formula & symmetry & system & functional & remark & result \\
\hline
cubic intermetallic Cu₂AgIn & F4̄3m & on the lattice of Li2AgIn & r2SCAN meta-GGA & - & DOS within ~0.2 eV of E_F 0.278 states/eV per atom; mean carrier speed at the Fermi energy 12.85 10⁵ m/s \\
rock salt InN & - & - & DFT (PBE) & doubtful & DOS within ~0.2 eV of E_F 0.026 states/eV per atom \\
cubic intermetallic LiIn₃ & Pm3̄m & - & DFT-LDA & doubtful & DOS within ~0.2 eV of E_F 0.425 states/eV per atom; mean carrier speed at the Fermi energy 10.89 10⁵ m/s \\
orthorhombic Pd₅IrGeSi₂ & Amm2 & +3% biaxial strain in the (010) plane, other dimensions held & r2SCAN meta-GGA & - & DOS within ~0.2 eV of E_F 0.344 states/eV per atom; elastic strain energy 24.34 meV atom⁻¹; avg. in-plane stress (+ = tension) 8.440 GPa \\